{"formula": "TiN(111) with NH adsorbed at 100% of the lattice positions that the next N atoms would occupy", "case": "O atom (bonded to C and Al; accepting an H bond from N) of intact adsorbed AlMe2(OiPr), θ = 1.08 nm⁻²", "xc": "PBEsol ΔSCF on r2SCAN+rVV10 geometries", "remark": "its lab check passed, but had no case like this; an idealized termination; the hole is probably overscreened in this small cell", "O 1s core-level binding energy relative to EF (calibrated against one experimental peak) [eV]": 531.39}
{"formula": "Si_Sn in free-standing puckered monolayer SnS", "xc": "r2SCAN+rVV10", "remark": "the same atoms are lower as another defect; a lower bound, as the guest's own compounds aren't counted; not checked against measurements", "E_form of the neutral defect, Sn-rich, Si reference: diamond-structure bulk [eV]": 0.88, "E_form of the neutral defect, S-rich, Si reference: diamond-structure bulk [eV]": 0.11}
{"formula": "TaN", "sg": "P-62m", "case": "Rh migration by the vacancy mechanism, on Ta's site, paired with a vacancy of Ta, rich limits set by the pure elements or spontaneous vacancies, ignoring other compounds", "xc": "RPBE on r2SCAN geometries", "remark": "the same calculation in r2SCAN missed its lab check; may not be converged with the cell's size; diffusion in real samples may be far faster", "activation energy of diffusion with equilibrium vacancies, Ta-rich [eV]": 5.34, "activation energy of diffusion with equilibrium vacancies, N-rich [eV]": 3.38}
{"formula": "SiH4 adsorbate on delta-Ni2Si(100) indexed with b < a < c, Ni termination, precovered with CH2CHCH2 at 2.9 nm⁻²", "case": "surface cell area 1.05 nm²", "xc": "rev-vdW-DF2", "remark": "the layer rearranges into a higher form than its reference, and a lower one may exist", "shortest Si–Ni bond length between adsorbate and surface [Å]": 2.27, "shortest H–Ni bond length between adsorbate and surface [Å]": 1.56, "longest silicon-hydrogen bond length in the adsorbate [Å]": 1.79}
{"formula": "4H-SiC", "sg": "P6_3mc, No. 186", "case": "Y atom occupying a Si lattice site, 4H polytype, quasi-cubic (k) Si site, neutral, 1 unpaired electron, 1×10²⁰ cm⁻³, 300 K, RTA", "xc": "HSE06 (partly with r2SCAN force constants) + T-matrix and Boltzmann transport", "remark": "the same calculation in r2SCAN missed its lab check; leaves out scattering by the defect's spin or reorientation; rough, as its electronic state depends on the k-points", "frequency below which phonons carry 50% of the heat [THz]": 2.7, "phonon mean free path ℓ at which the normalised accumulated κ is 50% [nm]": 200}
{"formula": "the aqueous cleavage of the Ge-O bond of Ge(OGeH3)(OH)2-OGeH3 (a cluster model of GeO2) by OH⁻", "case": "3 further explicit waters, etchant at 1 mol/L, associative path", "xc": "ωB97M-V/SMD//B3LYP-D4", "remark": "this method missed its lab check", "free energy of the pre-reaction complex with respect to the isolated reactants at 25 °C [kJ/mol]": -3.2, "ΔG‡(TS1) vs. separated reactants (Ge–O formation + H transfer, 25 °C) [kJ/mol]": 29.5, "G(adduct intermediate) − G(separated reactants) at 25 °C [kJ/mol]": -10.9, "ΔG of TS2 vs. separated reactants (Ge–O cleavage, 25 °C) [kJ/mol]": 27.5, "Gibbs free energy change from the separated reactants to the product complex at 25 °C [kJ/mol]": 1.4}
{"formula": "2H-WSe2", "sg": "P6_3/mmc, No. 194", "case": "H-Ta pair (H_i–Ta_W), 2H polytype, at the measured lattice, charge 0, C2v symmetry, local vibrational mode: the 3rd highest of 3", "xc": "RPBE", "harmonic frequency [1/cm]": 745}
{"formula": "NH2-terminated α-cristobalite SiO2(101) at 4.9 NH2 nm⁻²", "case": "etch step (*O)2SiF2 + HF(g) → (*O)SiF3 + *OH (HF breaking the Si-O back bond; once the site has reacted with 1 HF), 1.63 nm² surface cell", "xc": "transition-state theory on rev-vdW-DF2//r2SCAN+rVV10", "remark": "r2SCAN+rVV10 missed its lab check on barriers; the surface is metastable, as it has a lower form", "log10 of the reaction rate per free site in s⁻¹ from the gas phase at 1 Torr and 25 °C": -10.4, "log10 of the reaction rate per free site in s⁻¹ from the gas phase at 1 Torr and 250 °C": -5.2, "log10 of the reaction rate per free site in s⁻¹ from the gas phase at 1 Torr and 600 °C": -2.4, "log₁₀ of the surface reaction rate constant k (s⁻¹) from the adsorbed state at 25 °C": -9.4, "log₁₀ of the surface reaction rate constant k (s⁻¹) from the adsorbed state at 250 °C": -0.2, "log₁₀ of the surface reaction rate constant k (s⁻¹) from the adsorbed state at 600 °C": 4.8}
{"formula": "HfO2", "sg": "Pca21", "case": "interstitial O, net spin 1 μB at charge +1 and 0 μB at charge 0", "xc": "hybrid DFT (HSE06)", "remark": "one charge is never the lowest (negative U); the carrier changes its orbital on the way; from an extrapolated curve; such barriers missed their lab check, and real ones can be far lower", "classical hole capture barrier at charge 0 from the configuration coordinate diagram [eV]": 0.03}
{"formula": "the reaction Al(acac)Cl* → AlCl* + acac* on Al/Cu-terminated η2-CuAl(001) (axes b < c < a)", "case": "acac: acetylacetonate", "xc": "harmonic transition-state theory on optB88-vdW//rev-vdW-DF2", "remark": "the same calculation in rev-vdW-DF2 missed its lab check on barriers", "200 °C forward rate constant, log10(k/s⁻¹)": -3.3, "300 °C forward rate constant, log10(k/s⁻¹)": 0.0, "400 °C forward rate constant, log10(k/s⁻¹)": 2.3, "log10(k_rev/s⁻¹) at 300 °C, per site at unit coverages": 8.3}
{"formula": "protolysis transition state (PtCl2(CO)2 + CH3C(O)OH → Pt(CH3C(O)O)Cl(CO)2 + HCl, gas phase)", "case": "2-step reaction in the singlet state, step 1", "xc": "ωB97X-D3(BJ)", "hydrogen–chlorine distance for the bond that the reaction forms [Å]": 1.84, "H-Cl Mayer bond order (bond formed by the reaction)": 0.27}
{"formula": "K on Ru's site in amorphous Ru70Ta30", "case": "mean over sites", "xc": "PBEsol on r2SCAN geometries", "remark": "the same calculation in r2SCAN missed its lab check; a learned potential made the glass; some hops differ from the host atom's; only 1 site gave a value; sites were chosen for an easy hop of the host's atom", "activation energy offset from ruthenium self-diffusion by vacancy hopping (migration energy difference minus vacancy binding energy) [eV]": -3.05}
{"formula": "amorphous In-Ga-Zn-O (In:Ga:Zn = 4:1:1)", "case": "Zn atom (neighbours O at 1.95, 1.96, 1.97 and 2.00 Å; nearest metal In at 3.02 Å; 2.5 Å from the defect) at interstitial H (charge +1; as a hydroxyl; nearest metals Zn at 2.5 Å, In at 2.6 Å, In at 2.6 Å, In at 3.3 Å and Zn at 3.4 Å)", "xc": "DFT (r2SCAN)", "remark": "not checked against measurements; a learned potential made the glass; without the cell's charged background, about 0.2 eV higher per unit of positive charge; with the core hole its sign may differ", "initial-state contribution to the Zn 1s binding energy shift from the average over Zn atoms in the defect-free film [eV]": -0.18, "change in the atom's initial-state Zn 1s binding energy on introducing the defect [eV]": 0.12}
{"formula": "interstitial oxygen near the interface between HfO2 and Si(001)", "case": "0.5 Å into the amorphous HfO2 from interface 1, the upper (001) face of Si against HfO2, bonded to 1 Hf + 2 Si at charge 0, bonded to 1 Hf + 1 Si at charge -2", "xc": "TASK", "remark": "one site in one model; one charge is only metastable; its rebonding leaves an atom further out short of a bond; the defect moves or rebonds away from this site; not converged with the cell's size; the same calculation in HSE06 missed its lab check", "0/-1 CTL with respect to the VBM of Si [eV]": 3.89}
{"formula": "amorphous In-Zn-O with In:Zn = 1:5", "case": "O atom (bonded to 1 In and 4 Zn; 3.24 Å from the defect) at interstitial H (charge +1; as a hydroxyl; nearest metals Zn at 2.3 Å, Zn at 2.4 Å, In at 2.5 Å, In at 2.7 Å and Zn at 2.9 Å)", "xc": "DFT (r2SCAN)", "remark": "such values missed their lab check; a learned potential made the glass; the sign means little, as η is near 1", "C_Q(¹⁷O) [MHz]": -2.81, "EFG asymmetry parameter η": 0.95}
{"formula": "Al,W-codoped polar orthorhombic HfO2 (Pca2₁) with 6.25% Al and 3.12% W on the cation sites", "case": "stress-free, one Hf29Al2WO64 SQS, monodomain, 1 = long axis, 3 = polarization direction with fluorite as the nonpolar reference", "xc": "DFT (LDA)", "remark": "not checked against measurements; uncertain, as one strain is very soft", "piezoelectric charge constant d33 [pm/V]": -2.5, "piezoelectric charge constant d31 [pm/V]": -3.6, "piezoelectric charge constant d32 [pm/V]": -1.7, "piezoelectric charge constant d15 [pm/V]": -3.4, "piezoelectric charge constant d24 [pm/V]": 8.5}
{"formula": "ZrSi2", "sg": "Cmcm, No. 63", "case": "interstitial W atom", "xc": "RPBE on r2SCAN geometries", "remark": "not checked against measurements", "dissolution energy of W, referenced to bulk W [eV]": 1.94}
{"formula": "Al0.25Ga0.75N/SiO2 heterostructure formed on the polar surfaces of Al0.25Ga0.75N", "case": "Ga dangling bond (backed by three N) (charge +1; 0.7 Å into the Al0.25Ga0.75N from the interface at the metal face (0001) of Al0.25Ga0.75N; nearest its centre are Ga at 0.0 Å, N at 1.9 Å and N at 1.9 Å) in a stack", "xc": "PBEsol on HSE06 geometries", "remark": "atoms' shifts narrowly missed their lab check; one small model of the interface", "defect-induced initial-state Ga 2p core-level shift for one atom 3.1 Å from the defect center [eV]": 0.48, "defect-induced initial-state Al 2p core-level shift for one atom 3.2 Å from the defect center [eV]": 0.26, "defect-induced Ga 2p core-level binding energy shift (initial-state approximation, single atom at 3.2 Å from the defect centre, 3rd highest in value of 3 groups there) [eV]": 0.38, "defect-induced Ga 2p core-level binding energy shift (initial-state approximation, single atom at 3.2 Å from the defect centre, 2nd highest in value of 3 groups there) [eV]": 0.44, "defect-induced chemical shift of the gallium 2p binding energy (initial state, one atom, highest value among 3 environments at 3.2 Å from the defect centre) [eV]": 0.63, "defect-induced initial-state N 1s core-level shift for one atom 3.2 Å from the defect center [eV]": 0.44}
{"formula": "GaN", "case": "Zn-Be pair (Zn_Ga–Be_Ga), M_tot = 1 μ_B at q = -1, M_tot = 0 μ_B at q = -2", "xc": "hybrid DFT (HSE06)", "remark": "the pair isn't bound at some charges", "ΔQ (-1/-2) [amu^½ Å]": 1.93, "maximum ionic displacement between the -1 and -2 charge states [Å]": 0.19}
{"formula": "amorphous Ga-Zn oxide (Ga:Zn = 2:1)", "case": "Ga atom (bonded to 4 O; 3.77 Å from the defect) at an O vacancy (charge +2; the missing O was bonded to 2 Ga and 1 Zn; nearest metals Ga at 2.0 Å, Ga at 2.3 Å, Zn at 2.5 Å, Ga at 3.1 Å and Ga at 3.4 Å)", "xc": "LAK on r2SCAN geometries", "remark": "such values missed their lab check; a learned potential made the glass; includes a lasting rearrangement of the glass; the sign means little, as η is near 1", "nuclear quadrupole coupling constant C_Q of ⁷¹Ga [MHz]": 20.4}
{"formula": "CH3C(O)CHC(CH2)O adsorbed on Si-terminated IrSi(011) (axes b < a < c) precovered with 2.5 OH per nm²", "case": "surface cell area 1.57 nm²", "xc": "rev-vdW-DF2", "shortest C–Si bond length between adsorbate and surface [Å]": 1.93, "shortest C–Ir bond length between adsorbate and surface [Å]": 2.19, "shortest O–Si bond length between adsorbate and surface [Å]": 1.69, "longest intra-adsorbate C-C bond length [Å]": 1.52, "longest carbon-oxygen bond length in the adsorbate [Å]": 1.46}
{"formula": "amorphous Al2SiO5", "case": "reaction Si-O + HCl → Si-Cl + H-O of one molecule with one Si-O bond, at one 1.61 Å bond picked as typical, with the attacked Si bonded to 4 O, and the leaving O to 2 Si at an angle of 144° to the bond, at the transition state", "xc": "r2SCAN+rVV10", "remark": "a learned potential made the glass; other bonds change too", "interatomic distance from the attacked Si center to the leaving-group O [Å]": 2.44, "Si···Cl separation of the attacked centre and the guest molecule's Cl [Å]": 2.12, "distance between the Cl of the molecule and the transferred H [Å]": 2.28, "separation between the departing oxygen and the hydrogen being transferred [Å]": 0.98}
{"formula": "the reaction Hf(NH2)Cl* + H* → Hf(NH2)* + HCl* on Hf/N-terminated HfN(100)", "xc": "optB88-vdW//rev-vdW-DF2", "remark": "the same calculation in rev-vdW-DF2 missed its lab check; the saddle is only one stage's, and another may be higher; freeing the products takes more than this barrier; DFT didn't follow the whole path; a reactant or product has no intact minimum", "transition-state energy relative to the separately adsorbed reactants [eV]": 3.83}
{"formula": "Y at the coincidence interface of Cu(111) with Ru(0001)", "case": "one solute atom per 0.72 nm², matched at 13:12 surface cells, rotated by 16.1°, Ru strained by -2.7% and -2.7%", "xc": "DFT (r2SCAN)", "remark": "this method missed its lab check; an idealized interface, with no sites tried inside the Ru; the conductor would break within itself first", "solute-induced change in the work of separation per solute atom in the Rice-Wang model, solute on the Ru side after fracture (negative = embrittling) [eV]": -1.42, "Δ(2γ_int), solute on the Ru fracture surface [J/m²]": -0.32}
{"formula": "an O vacancy near the interface of nitrided SiO2 on the polar faces of 4H-SiC", "case": "0.4 Å into the amorphous SiO2 from interface 1, the Si face, (0001), of 4H-SiC against nitrided SiO2, total charge 0, reaction: Si-Si + HF → Si-F + H-Si", "xc": "DFT (r2SCAN)", "remark": "one path at one site in one model; may include a change elsewhere in the stack; only H's modes are counted; not checked against measurements", "vibrational zero-point term in the forward activation barrier for ¹H [eV]": -0.156, "zero-point vibrational energy (ZPVE) correction to the forward barrier height, deuterium case [eV]": -0.110, "zero-point shift of the backward barrier, protium [eV]": -0.100, "zero-point energy correction to the reverse barrier for deuterium [eV]": -0.071, "ZPE(final state) − ZPE(initial state), H isotope [eV]": -0.056, "zero-point vibrational energy (ZPVE) correction to the energy of reaction, deuterium case [eV]": -0.039}
{"formula": "beta-Si3N4", "sg": "P6_3/m, No. 176", "case": "Ag atom occupying a Si lattice site, charge 0, spin 3/2, about Cs symmetry, nucleus: Ag with 4 N at 1.97 to 2.05 Å, part of the defect, 1.97 Å from the atom with the most spin", "xc": "DD-PBE0 on HSE06 geometries", "remark": "transition-metal guests' couplings missed their lab check; the orbital term is left out, and may be large", "(A∥ − A_iso)/2 for ¹⁰⁷Ag [MHz]": -6.21}
{"formula": "*CH3CC → *CH2CC + *H on the Si/Ti-terminated Ti5Si3(0001) facet", "xc": "harmonic transition-state theory on rev-vdW-DF2", "remark": "this method missed its lab check on barriers; the program warned about an electronic state", "200 °C forward rate constant, log10(k/s⁻¹)": -1.2, "300 °C forward rate constant, log10(k/s⁻¹)": 1.2, "400 °C forward rate constant, log10(k/s⁻¹)": 2.9, "log10(k_rev/s⁻¹) at 300 °C, per site at unit coverages": -0.9}
{"formula": "amorphous In-Ga-O with In:Ga = 1:1", "case": "Ga atom (bonded to 5 O at 1.87 to 2.02 Å), sample 5, generated by quenching, no defect introduced", "xc": "r2SCAN with semicore states", "remark": "such values missed their lab check; a learned potential made the glass", "nuclear quadrupole coupling constant C_Q of ⁷¹Ga [MHz]": -15.6}
{"formula": "theta-Al2O3", "case": "N atom occupying an O lattice site, 4-fold Al-coordinated O site, mean distance 1.93 Å, total magnetic moment 1 μB for q = 0 and 0 μB for q = -1, metastable configuration for q = 0", "xc": "DD-r2SCAN", "remark": "such values missed their lab check", "luminescence band width at 0 K for capture of an electron by the defect with charge 0 [eV]": 0.81, "full width at half maximum of the emission band at 0 K for hole capture at charge -1 [eV]": 0.74}
{"formula": "regular Si-Si bond with added H and F near the interface of Si4O5N2 on Si(001)", "case": "d_int = 1.0 Å (in Si, from interface #1)", "xc": "DFT (r2SCAN)", "remark": "one site in one model; one charge is only metastable; the same calculation in HSE06 missed its lab check", "+2/0 CTL with respect to the VBM of Si [eV]": -0.21}
{"formula": "reaction HI* → H* + I* on Ru(0001) precovered with 1.9 (Cp) per nm²", "case": "surface cell area 1.59 nm²", "xc": "rev-vdW-DF2", "remark": "this method missed its lab check on clean surfaces' barriers; the clean surface's value is doubtful; the clean surface's cell may differ in width", "TS energy shift, covered minus clean surface, gas-referenced [eV]": 0.27}
{"formula": "additional Br atom in a-WN", "case": "in one cell, at the most stable site, with nearby atoms W 2.55, W 2.73, N 2.79, N 2.81, W 2.84, N 2.88 Å away, without zero-point energy", "xc": "RPBE on rescaled r2SCAN geometries", "remark": "not checked against measurements; a most stable site has a host atom moved to another place, and a lower one may have been missed; a learned potential made the glass", "absorption energy per atom at the most stable site relative to Br2 gas [eV]": 0.56}